Ni7IrAs7TeSe8(100) surface (P1), slab: large by the study of adsorption in BEEF-vdW (on RPBE's structures) → BEEF-vdW error estimate for E_ads(H) 0.09 eV, BEEF-vdW error estimate for E_ads(S) 0.21 eV, BEEF-vdW ensemble uncertainty in the adsorption energy difference between H and S 0.21 eV
LaAcCoAlO6 (P42/mmc), (102) surface, no spin by r²SCAN (remark: may be polar) → surface energy γ 2.7 J/m²
LaCoSi3 (C2/m) by r²SCAN → volumetric mass density 5.57 g/cm3, formation energy with respect to competing phases 39 meV per atom, cohesive energy 5.11 eV/atom, DOS at EF 0.31 per eV per atom
Li2TiN2 (P-3m1) by r²SCAN+D4 → modulus of rigidity (G) 131 GPa, Young's modulus 301 GPa
Cu16Si7As2Se23 (P1), (1-11) surface by r²SCAN → surface energy γ 0.4 J/m²
Zr4AsN3 (P63/mmc) by r²SCAN → volumetric mass density 7.22 g/cm3, formation energy with respect to competing phases 96 meV per atom, cohesive energy 6.70 eV/atom, DOS at EF 0.19 per eV per atom
WPt3 (C2/m) by r²SCAN → formation energy -0.3 eV/atom
Y9RhTe8 (R-3) by HSE06 → calculated bandgap 0.0 eV
NaSrSb (P-62m) by r²SCAN+rVV10 → modulus of rigidity (G) 25 GPa, Young's modulus 59 GPa
Ti3Ni2Si3 (Cmcm) by r²SCAN → formation energy -0.8 eV/atom
Ba16GaZr3O24 (P1) by r²SCAN0 (remark: the magnetic order is undecided) → max. atomic moment 0.87 μ_B, spontaneous magnetization 0.01 T
AlSiTe (R-3m) by r²SCAN → formation energy -0.3 eV/atom
Fe3As (Pm-3n) by r²SCAN → volumetric mass density 8.13 g/cm3, formation energy with respect to competing phases 35 meV per atom, cohesive energy 4.24 eV/atom, DOS at EF 0.55 per eV per atom
K2NiO2 (I4/mmm) by r²SCAN+U → volumetric mass density 2.85 g/cm3, formation energy with respect to competing phases -27 meV per atom
Pb6La2HfSn2Te13 (P-1) by r²SCAN+rVV10 → formation energy -0.7 eV/atom
TiRu2OsAl2(001) surface (Pmma) by RPBE → ΔE_N (RPBE) -0.66 eV
Bi23MoSbAs7Te24 (Cm) by r²SCAN+rVV10 → modulus of rigidity (G) 16 GPa, Young's modulus 40 GPa
Nb2MoB2 (P4/mbm), O_{i} center by r²SCAN → binding energy (BE) of one additional O atom 0.77 eV, volume change on inserting one O atom 7.0 Å^3, change in total magnetic moment of the cell on adding one O atom 0.00 μ_B
CaMn(BO3)2 (R-3) by HSE06 → calculated bandgap 3.9 eV
Mn2GeO6 (P42/mnm) by r²SCAN+U → bulk modulus K 249 GPa
YZrCu2(001) surface (Amm2) by PBEsol → surface energy γ 1.3 J/m²
GeSe (Pmn21) by G0W0@r²SCAN (with r²SCAN's spin-orbit coupling added) → calculated minimum direct band gap (G0W0+SOC) 1.32 eV, calculated offset of the smallest direct gap above the band gap in G0W0 with SOC 0.30 eV
Ni16CuGa7Al8 (Cmm2) by r²SCAN → modulus of rigidity (G) 61 GPa, Young's modulus 164 GPa
LaSiAsO6 (P312) by r²SCAN → modulus of rigidity (G) 80 GPa, Young's modulus 210 GPa
ordered W0.5Mo1.5C (Pc) by r²SCAN → modulus of rigidity (G) 162 GPa, Young's modulus 415 GPa
NiCoTe4 (P2/m) by r²SCAN → magnetization M 0.3 μ_B/atom
Ca5Pd24Ag3(310) surface (Cmm2) by r²SCAN → surface energy γ 1.3 J/m²
KNbTeO6(0001) surface (P312) by r²SCAN → surface energy γ 0.3 J/m²
Sr2La2O5 (R-3m) by r²SCAN (remark: without LO-TO splitting) → ω_max(Γ) 481 cm^-1
Cs2Cu3Au3S4 (P-3m1) by r²SCAN+rVV10 → formation energy -0.5 eV/atom
KAgCO3 (Ibca) by r²SCAN → electronic contribution to the dielectric constant from r2SCAN 3.27
Y3Sb5O12 (P4mm) by r²SCAN → elongation of the crystal's equilibrium form 1, Wulff shape flatness 4.45, fractional area of the dominant set of symmetry-equivalent faces on the Wulff polyhedron 59 %, weighted surface energy γ̄ (Wulff shape) 0.27 J/m², formation energy E_f of 5 nm NPs -2.237 eV/atom